Computed values

| crystal | space group | system | method | remark | result |
|---|---|---|---|---|---|
| ErTiGe | P4/nmm, No. 129 | (100) facet, film 4.0 angstroms in thickness | GGA-PBEsol | - | net spin moment 1.2 μB per atom |
| TiV₂ | - | film, in (101̄0) orientation,, ~13 Å thick, outermost V replaced by Nb | GGA-PBEsol | - | average nearest-neighbor distance 2.530 Å; thickness between the outermost atoms 11.83 Å; distance from a substituent to the closest unsubstituted atom of the slab 2.589 Å |
| In3Ga2AsSb4 | Imm2 | (100) surface, 8.9 Å film | BEEF-vdW | doubtful: it includes the strain energy of another functional's geometry | surface energy 0.4 J/m^2 |
| Ta₅W₃ | P4/mmm, No. 123 | (110) facet, film 11.4 angstroms in thickness | r2SCAN meta-GGA | - | average nearest-neighbor distance 2.729 Å; slab thickness d between the centres of the outermost atoms 9.055 Å; smallest interatomic separation 2.695 Å |
| LiTiFePt | F4̄3m, No. 216 | (110) facet, film 8.3 angstroms in thickness | GGA-PBEsol | - | surface energy 1.8 J/m^2 |
| Sc₂HfCu | - | film, in (110) orientation,, ≈9-Å-thick layer with the outermost Cu substituted by Au, indices in the ordered crystal's lattice basis | GGA-PBEsol | - | DOS near EF (about ±0.2 eV) 1.126 states/eV per atom |
| LaPtAlSi₂ | I4mm, No. 107 | (100) facet, film 13.0 angstroms in thickness | DFT-LDA | - | work function 4.1 eV |
| 1T-SnS₂ | - | point defect Bi_Sn, 1-in-9 replacement | rev-vdW-DF2 | - | substitution energy E_sub 1.3 eV |
| V₈In | C2/m, No. 12 | - | r2SCAN meta-GGA | - | unit-cell parameter a 9.636 Å; cell length b 9.127 Å; cell parameter along the c axis 3.076 Å; density 6.766 g/cm³; average nearest-neighbor distance 2.519 Å; average distance d_avg from In to the 14 nearest atoms 2.911 Å |
| Fe₆Co | - | film, in (112̄0) orientation,, approximately 10 Å thick, {321} in cubic notation | GGA-PBEsol | - | DOS near EF (about ±0.2 eV) 0.974 states/eV per atom; spin polarization near the Fermi level -6.86 %; highest spin moment of any atom 2.746 Bohr magnetons |
| CaZnPtGe₂ | I4̄m2, No. 119 | (100) facet, film 4.2 angstroms in thickness | PET-OMat-S (machine-learned potential) | - | surface energy 0.7 J/m^2 |
| wolframite-type ScTaO₄ | P2/c, No. 13 | point defect Sn_Sc, 1-in-4 replacement | HSE06 hybrid DFT | - | calculated largest spacing between adjacent energy levels near the Fermi level 4.203 eV; calculated energy gap between occupied and unoccupied states 0.000 eV |
| AuAgIn | P4/nmm | - | DFT-LDA | doubtful: it includes the strain energy of another functional's geometry | ΔEf -0.1 eV/atom |
| BiSb₃Te₆ | - | film, in (010) orientation,, ≈8-Å-thick layer with the outermost Te substituted by S, indices in the ordered crystal's lattice basis | HISS | - | calculated Eg^dir 1.179 eV |
| Ti₄TaV₃N₄ | I4mm, No. 107 | - | SevenNet-0 (machine-learned potential) | - | ΔEf -1.2 eV/atom |
| Ru2CoAg | P3m1 | (11-20) surface, 8.1 Å film | GGA-PBEsol | - | average nearest-neighbor distance 2.489 Å; slab thickness d between the centres of the outermost atoms 7.111 Å; smallest interatomic separation 2.317 Å |